Computed values

cubic F6Rb2Ti, neutral interstitial oxygen atom, 36-atom cell, μi = μi(pure element); PBEsol; ΔEf 2.3 eV
AuAg12In2Sn (P4mm), neutral Ag vacancy (site 8 of 8), 32-atom cell, from the pure elements; PBEsol; ΔEf 0.7 eV
pyrite-type N2Pd (Pa-3), neutral vacant palladium site, supercell of 48 atoms, under palladium-rich conditions; HSE06 (remark: doubtful: it includes the strain energy of another functional's geometry); ΔEf -1.0 eV
Ga2Na2O2SSe (Pm), neutral antisite sulfur on the selenium sublattice, 32-atom cell, μi = μi(pure element); HSE06; ΔEf -0.3 eV
Ge13Sn3 (Cm), neutral vacant tin site (site 3 of 3), supercell of 48 atoms, under tin-rich conditions; r²SCAN+SOC (remark: doubtful: it includes the strain energy of another functional's geometry); ΔEf 1.6 eV
Co3CuTaTi (R3m), neutral antisite titanium on the tantalum sublattice, 24-atom cell, μi = μi(pure element); r²SCAN+rVV10; ΔEf -0.2 eV
Ti2SbTe2 (R-3m), neutral Te vacancy, 35-atom cell, from the pure elements; HSE06+D3(BJ) (remark: doubtful: it includes the strain energy of another functional's geometry); ΔEf 3.4 eV
filled skutterudite Fe4P12Th, neutral antisite thorium on the iron sublattice, 34-atom cell, μi = μi(pure element); PBEsol; ΔEf 6.9 eV
As2K3Na2Rb (P3m1), neutral vacant sodium site (site 2 of 2), 32-atom cell, μi = μi(pure element); LDA (remark: doubtful: it includes the strain energy of another functional's geometry); ΔEf 1.4 eV
As3GaIn5Sb3 (P3m1), neutral vacant indium site (site 1 of 5), 36-atom cell, μi = μi(pure element); PBEsol (remark: doubtful); ΔEf 1.4 eV
MoSi8TaW2 (C2/m), neutral antisite tantalum on the tungsten sublattice, 36-atom cell, μi = μi(pure element); r2SCAN; ΔEf -0.1 eV
Cl6LiLuRb2 (Fm-3m), neutral vacant lutetium site, 40-atom cell, μi = μi(pure element); r2SCAN (remark: doubtful: it includes the strain energy of another functional's geometry); ΔEf 12.5 eV
BiCsNaTl (R3m), neutral native thallium interstitial, 32-atom cell, μi = μi(pure element); r2SCAN; ΔEf 0.9 eV
Ag2CuO4P (P1), neutral vacant silver site (5-fold site), 32-atom cell, μi = μi(pure element); PBEsol; ΔEf 0.0 eV
Sr2RhNi3Sb4 (P-4m2), neutral Ni vacancy (4-fold site), 30-atom cell, from the pure elements; HSE06 (remark: doubtful: it includes the strain energy of another functional's geometry); ΔEf 0.5 eV
Nb2CrFe3 (R-3m), neutral Cr-on-Nb antisite, 24-atom cell, from the pure elements; PET-OMat-S (machine-learned potential); ΔEf 0.8 eV
CoCl3, neutral Cl-on-Co antisite in a sheet, 32-atom cell, Cl-rich; PBEsol; ΔEf 1.9 eV
rosiaite-type MnO6Sb2, neutral antisite manganese on the antimony sublattice, 27-atom cell, μi = μi(pure element); r²SCAN+rVV10 (remark: doubtful: it includes the strain energy of another functional's geometry); ΔEf 0.0 eV
Ni2P2O7 (C2/m), neutral O vacancy (site 2 of 3), 33-atom cell, from the pure elements; HSE06 (remark: not the ground state); ΔEf 4.6 eV
Cr5Mo4 (I4/mmm), neutral vacant chromium site (14-fold site), supercell of 27 atoms, under molybdenum-rich conditions; LDA (remark: doubtful: it includes the strain energy of another functional's geometry); ΔEf 2.9 eV
AgMg3Zn8 (P3m1), neutral vacant magnesium site (next to 3 Ag, 1 Mg and 12 Zn), 36-atom cell, μi = μi(pure element); r2SCAN; ΔEf 1.2 eV
PtS6SnTa, neutral vacant sulfur site (next to 1 Pt and 2 Sn) in a sheet, 27-atom cell, μi = μi(pure element); HSE06 (remark: doubtful: it includes the strain energy of another functional's geometry); ΔEf 0.1 eV
Cd2Yb (P63/mmc), neutral antisite ytterbium on the cadmium sublattice (6-fold site), supercell of 36 atoms, under ytterbium-rich conditions; N12 (remark: doubtful: it includes the strain energy of another functional's geometry); ΔEf 0.4 eV
NSc3Zn (Imma), neutral antisite zinc on the nitrogen sublattice, 30-atom cell, μi = μi(pure element); HSE06 (remark: doubtful: it includes the strain energy of another functional's geometry); ΔEf 8.8 eV
TaNb4Ga3 (C2/c), neutral Ta vacancy, 32-atom cell, from the pure elements; optB88-vdW (remark: doubtful: it includes the strain energy of another functional's geometry); ΔEf 2.1 eV
Si5C3 (P3m1), neutral C interstitial, 32-atom cell, Si-rich; SCAN (remark: doubtful: it includes the strain energy of another functional's geometry); ΔEf 1.9 eV
N4W3Zr3 (C2), neutral antisite zirconium on the tungsten sublattice (site 2 of 2), 30-atom cell, μi = μi(pure element); r²SCAN+SOC (remark: doubtful: it includes the strain energy of another functional's geometry); ΔEf -3.0 eV
Ba2PI (R-3m), neutral Ba vacancy, 28-atom cell, from the pure elements; r²SCAN+D4; ΔEf 5.0 eV
AlFe2Pt3 (Cmmm), neutral antisite aluminum on the iron sublattice (site 1 of 3), 36-atom cell, μi = μi(pure element); PET-OMat-S (machine-learned potential); ΔEf -1.7 eV
Ga7InSe7Te (P3m1), neutral vacant selenium site (site 6 of 7), 48-atom cell, μi = μi(pure element); MACE-MPA-0+D3(BJ) (machine-learned potential) (remark: doubtful); ΔEf 3.0 eV
AuI4K (P21/c), neutral interstitial hydrogen atom, 24-atom cell, μi = μi(pure element); PBEsol; ΔEf 0.5 eV
Pd7Ni (Fm-3m), neutral Pd vacancy (next to 2 Ni and 10 Pd), 32-atom cell, Ni-rich; MACE-MPA-0 (machine-learned potential); ΔEf 1.3 eV